Simulation summary

Within r²SCAN, rubidium oxide (P4/nmm, No. 129) is found to have a density of 4.15 g/cm³, an energy above competing phases of 49 meV/atom and a cohesive energy of 2.46 eV/atom. In experiments on Rb2O (Fm-3m), the density is 4 g/cm³ and the cohesive energy is 177.8 kcal/mol (atomization energy per formula unit).

Within r²SCAN, LiBeP (P63mc, No. 186) is found to have a density of 2.16 g/cm³, an energy above competing phases of 45 meV/atom and a cohesive energy of 3.54 eV/atom. When LiBeP (anti-PbFCl type, P4/nmm) is measured, the density is 1.98 g/cm³.

SrTiN2 (P4/nmm) was studied in r²SCAN, where its density equals 4.68 g/cm³ and its energy above competing phases equals -137 meV/atom.

Within rev-vdW-DF2, PdBr4 (Cmmm) is found to have a density of 5.43 g/cm³.

Li2OsO3 (C2/m, No. 12) was studied in r²SCAN, where its density equals 8.14 g/cm³, its cohesive energy equals 4.94 eV/atom and its states at Fermi level equals 0.09 per eV per atom.

cubic rubidium sulfide was studied in r²SCAN+rVV10, where its density equals 2.95 g/cm³, its energy above competing phases equals -423 meV/atom and its cohesive energy equals 2.81 eV/atom. Measurements on it find a density of 2912 kg/m³ (298 K) and a cohesive energy of 191.1 kcal/mol (experimental atomization energy per formula unit).

Mn2ScSbO6 (R3) was studied in r²SCAN+rVV10, where its density equals 5.40 g/cm³, its energy above competing phases equals 50 meV/atom and its cohesive energy equals 5.47 eV/atom.

Within r²SCAN, CaRh2B2 (Fddd) is found to have a density of 6.19 g/cm³, an energy above competing phases of -39 meV/atom, a cohesive energy of 5.77 eV/atom and a states at Fermi level of 0.16 per eV per atom.

Na2GeP2S6 (P312, No. 149) was studied in r²SCAN+rVV10, where its density equals 2.52 g/cm³, its energy above competing phases equals 25 meV/atom and its cohesive energy equals 3.57 eV/atom.

Y2Co7 (R-3m, No. 166) was studied in GGA-PBE, where its density equals 7.62 g/cm³, its energy above competing phases equals 7 meV/atom, its cohesive energy equals 4.98 eV/atom and its states at Fermi level equals 1.61 per eV per atom.

NaMn4AsSe3 (P4mm, No. 99) was studied in r²SCAN+rVV10, where its density equals 3.91 g/cm³, its energy above competing phases equals 79 meV/atom and its cohesive energy equals 3.68 eV/atom.

NaBeP (P63/mmc, No. 194) was studied in r²SCAN, where its density equals 2.04 g/cm³ and its cohesive energy equals 3.34 eV/atom.

Ag3Co2F7 (P1) was studied in r²SCAN+U, where its density equals 6.12 g/cm³ and its energy above competing phases equals 15 meV/atom.

Within GGA-PBE, Ca7YIr2 (Fd-3m) is found to have a density of 3.66 g/cm³, an energy above competing phases of 190 meV/atom, a cohesive energy of 3.35 eV/atom and a states at Fermi level of 0.56 per eV per atom.

Within r²SCAN+U, NiVO3 (P-1) is found to have a density of 5.32 g/cm³.

mercuric chloride (Pnma, No. 62) was studied in r²SCAN+D4, where its density equals 5.53 g/cm³ and its energy above competing phases equals -97 meV/atom. When it is measured, the density is 5.44 g/cm³.

NaSrCu2P2 (P63/mmc, No. 194) was studied in r²SCAN, where its density equals 4.20 g/cm³, its energy above competing phases equals 30 meV/atom, its cohesive energy equals 3.56 eV/atom and its states at Fermi level equals 0.20 per eV per atom.

Within r²SCAN+rVV10, Cs2AgSnBr6 (Fm-3m, No. 225) is found to have a density of 4.80 g/cm³, an energy above competing phases of 18 meV/atom, a cohesive energy of 3.00 eV/atom and a states at Fermi level of 0.12 per eV per atom.

Y3ZrIn4 (Im-3m, No. 229) was studied in GGA-PBE, where its density equals 6.63 g/cm³, its cohesive energy equals 3.89 eV/atom and its states at Fermi level equals 0.78 per eV per atom.

Within r²SCAN, RbLuInF7 (Cc, No. 9) is found to have a density of 5.53 g/cm³ and a cohesive energy of 4.85 eV/atom.

Within r²SCAN+U, LiBiF4 (I41/a, No. 88) is found to have a density of 6.22 g/cm³ and an energy above competing phases of -1 meV/atom.

Cs2LiLuF6 (Fm-3m, No. 225) was studied in r²SCAN, where its density equals 5.54 g/cm³, its energy above competing phases equals 26 meV/atom and its cohesive energy equals 4.80 eV/atom.

Within r²SCAN, V2H (P42/mmc) is found to have a density of 5.71 g/cm³, an energy above competing phases of 108 meV/atom, a cohesive energy of 3.97 eV/atom and a states at Fermi level of 0.37 per eV per atom.

AgPb4O4Cl (P4/n, No. 85) was studied in r²SCAN+rVV10, where its density equals 8.27 g/cm³, its energy above competing phases equals 11 meV/atom and its cohesive energy equals 3.99 eV/atom.

MgOsSi (P4/nmm, No. 129) was studied in GGA-PBE, where its density equals 7.88 g/cm³, its energy above competing phases equals -16 meV/atom, its cohesive energy equals 5.10 eV/atom and its states at Fermi level equals 0.33 per eV per atom.

Within GGA-PBE, double perovskite barium magnesium tungstate (Fm-3m, No. 225) is found to have a density of 7.04 g/cm³, an energy above competing phases of -43 meV/atom and a cohesive energy of 5.98 eV/atom.

Y3Bi5Se12 (Pm, No. 6) was studied in r²SCAN+rVV10, where its density equals 6.47 g/cm³, its energy above competing phases equals 24 meV/atom and its cohesive energy equals 3.98 eV/atom.

B20 rhodium germanide (P213, No. 198) was studied in GGA-PBE, where its density equals 9.68 g/cm³, its cohesive energy equals 5.23 eV/atom and its states at Fermi level equals 0.18 per eV per atom. In the lab, RhGe (Pnma) shows a density of 9.7 g/cm³ (calculated from X-ray cell).

Within r²SCAN, Fe3PtB (Pm-3m, No. 221) is found to have a density of 10.41 g/cm³, an energy above competing phases of 325 meV/atom, a cohesive energy of 5.13 eV/atom and a states at Fermi level of 0.68 per eV per atom.

Within r²SCAN+rVV10, Rb2TlInS4 (C222, No. 21) is found to have a density of 4.66 g/cm³, an energy above competing phases of 27 meV/atom and a cohesive energy of 3.33 eV/atom.

Within r²SCAN+rVV10, NiFeOF3 (C2/m) is found to have a density of 4.76 g/cm³ and a cohesive energy of 4.73 eV/atom.

Within GGA-PBE, Li3IrO4 (P-1, No. 2) is found to have a density of 6.37 g/cm³, a cohesive energy of 4.56 eV/atom and a states at Fermi level of 0.28 per eV per atom.